DFT results

We ran TPSSh on Si substituting for Sb in Ti2FePtSb2 [Fdd2] (1 in 8) (remark: doubtful: the k-mesh, or the interpolation on it, may be too coarse) and found that its calculated largest Eg near the Fermi energy is 0.389 eV and its max. atomic spin moment ms is 1.151 Bohr magnetons.
We ran HISS on the FeCo4Ni8 (100) surface [#12] (film 11.6 angstroms in thickness) (remark: doubtful: the cells may be in different spin or electronic states, so their differences needn't come from the stated change) and found that its N(E) within ~0.2 eV of EF is 0.158 states/eV per atom, its spin polarisation in the vicinity of the Fermi level is 32.10 % and its max. atomic spin moment ms is 3.240 Bohr magnetons.
We ran r²SCAN+rVV10 on the Cr_Sn defect (site 2 of 2) in Hf3Sn2S5Se5 [#156] (sublattice concentration 1/6) (remark: doubtful: the moment doesn't fit the electron count, so bands are partly filled on this k-mesh) and found that its net spin magnetic moment per cell is 2.262 Bohr magnetons and its max. atomic spin moment ms is 2.809 Bohr magnetons.
When Hf5In3 [#193] is calculated with vdW-DF-C09, the N(E) within ~0.4 eV of EF is 0.862 states/eV per atom.
We ran PBEsol+DMFT on CoTeI [#12] and found that its maximum long-time d-shell magnetic moment in the paramagnetic phase is 0.000 Bohr magnetons and its max. instantaneous d moment is 1.349 Bohr magnetons.
We ran PET-OMat-S (machine-learned potential) on the YScCSe (11-20) surface [#160] (film 7.1 angstroms in thickness) and found that its surface energy per unit area is 1.12 J m-2.
We ran r²SCAN+SOC on the Fe_Sn defect in alpha-tin [#227] (12.5% Fe doping) and found that its N(E) within ~0.4 eV of EF is 0.430 states/eV per atom, its net spin magnetic moment per cell is 3.52 Bohr magnetons, its max. atomic spin moment ms is 3.228 Bohr magnetons and its maximum magnitude of the site-projected orbital moment is 0.089 Bohr magnetons.
When the LiFeCl4 (100) surface [#82] (film 11.1 angstroms in thickness) is calculated with HSE03, the ionization potential (IP) is 8.86 eV.
We ran DFT-PBEsol on the neutral Va_Si defect (5-fold site) in Ba2Al4Si3Ge [#115] (30-atom host supercell, chemical potentials taken from the elemental phases) and found that its defect formation enthalpy ΔHf is 1.83 eV.
We ran r²SCAN+SOC on the Rh8Ni (001) surface [#139] (film 7.5 angstroms in thickness) and found that its WF is 5.08 eV.
When the (100) surface of Ag2TeS [Cmc21] (8.9 Å film) is calculated with r²SCAN+rVV10 (remark: doubtful: it includes the strain energy of another functional's geometry), the surface energy per unit area is 0.39 J m-2.
We ran BLYP on the La6RhSn2 (10-10) surface [#189] (film 22.0 angstroms in thickness) and found that its WF is 1.38 eV.